First-principles data

With DFT (r2SCAN), we obtain for a neutral Cl vacancy in Fr2NaFeCl6 (Fm-3m) (cell size N_atoms = 30) a total spin magnetic moment of the cell of 14 μB and a highest spin moment of any atom of 4.003 μB.
With DFT (r2SCAN), we obtain for Mg4Au3In (10-10) (R-3m) (d_slab = 5.4 Å) an avg. NN distance rNN of 2.760 Å, a z_max − z_min of the slab's atomic positions of 3.908 Å and a minimum nearest-neighbour distance of 2.690 Å.
With DFT (LDA), we obtain for LiBaGaP2 (100) (C2/m) (d_slab = 21.6 Å) an E_vac − E_CBM of 3.08 eV.
Calculations on Cu substituting for Sn in Pb2SnSe2Te (P3m1) (1 in 4) with TM yield a calculated maximum bandgap in the neighbourhood of the Fermi energy of 0.207 eV and a calculated gap between the highest occupied and lowest unoccupied levels of 0.000 eV.
Calculations on a neutral Ti vacancy (site 2 of 3) in HfTi3VN5 (Cm) (pure-element reservoirs, 30-atom supercell) with hybrid DFT (HSE06) (remark: doubtful: it includes the strain energy of another functional's geometry) yield a defect formation enthalpy ΔHf of 0.68 eV.
Calculations on Zn substituting for Mn in V2CrMn (P4/mmm) (1 in 8) with DFT (r2SCAN) yield an energy of substitution of 0.86 eV.
With r2SCAN+D3(BJ), we obtain for a neutral Te vacancy (site 2 of 2) in TiTe2 (P63mc) (Te-rich environment, 24 atoms per supercell) a defect formation enthalpy ΔHf of 2.82 eV.
With SOGGA, we obtain for a neutral La vacancy in BaLa4FeCu4O13 (P4/m) (cell size N_atoms = 46) a density of states within about 0.4 eV of the Fermi energy of 0.267 states/eV per atom, an electron spin polarization in an energy window around EF of -10.88 %, a total spin magnetic moment of the cell of 8.521 μB and a highest spin moment of any atom of 3.084 μB.
Calculations on a neutral native Si interstitial in cubic antiperovskite Ca3SiO (cell size N_atoms = 40) with LAK yield a calculated gap between the highest occupied and lowest unoccupied levels of 0.000 eV.
With DFT (r2SCAN), we obtain for Pd2Bi (10-10) (P-62m) (d_slab = 20.0 Å) a surface energy γ of 0.85 J/m².
With HISS, we obtain for GdPd4In (F-43m) a density of states within about 0.4 eV of the Fermi energy of 0.350 states/eV per atom, an electron spin polarization in an energy window around EF of 10.04 % and a highest spin moment of any atom of 7.111 μB.
With DFT (r2SCAN), we obtain for Ca2CrNbO6 (P21/c) (remark: not the ground state) a formation energy of -3.08 eV atom⁻¹.